Within r²SCAN+D3(BJ), the tantalum platinum selenide TaPtSe₄ in P-3m1 (m/n superlattice, m = 2, n = 2) is found to have a density of states within about 0.4 eV of the Fermi energy of 0.313 states/eV per atom, a Hill shear modulus of 25.51 GPa, an isotropic Young's modulus in the Voigt–Reuss–Hill (VRH) scheme of 63.62 GPa, an elastic constant C11 of 141.0 GPa, an elastic constant C12 of 41.40 GPa and an elastic constant C13 of 19.40 GPa.
Within hybrid DFT (HSE06), Au3InSb2 in I4/mmm is found to have a calculated band gap of 0.00 eV.
Within HSE06+D3, a 2D sheet of HNbS₂ (bilayer, 180° twist, S on top of Nb) is found to have an E_vac − E_VBM of 6.83 eV.
BCCo₂Dy in I4mm was studied in r²SCAN+SOC, where its magnetic moment per atom equals 0.97 μB/atom.